DFT results

Compound, Case, Functional, Remark, Result
H_i near the o-Hf0.5Zr0.5O2(100)/a-Al2O3 interface, "d = 0.1 Å from interface 1 into a-Al2O3, bonding: 1 O (q = +1), 2 Al (q = -1)", HISS, "one site in one model; a metastable level in HSE06; the H stays a proton, with its electrons on the stack's own atoms; the same calculation in HSE06 missed its lab check", transition level above valence band of orthorhombic Hf0.5Zr0.5O2 (+1/0) 5.85 eV
an O vacancy with added S near the interface of orthorhombic Hf0.5Zr0.5O2(100) on amorphous SiO2, 0.3 Å into the orthorhombic Hf0.5Zr0.5O2 from interface 1, HISS, one site in one model; a metastable level in HSE06; the same calculation in HSE06 missed its lab check, transition level above valence band of orthorhombic Hf0.5Zr0.5O2 (+2/+1) 3.55 eV; transition level above valence band of orthorhombic Hf0.5Zr0.5O2 (+1/0) 2.81 eV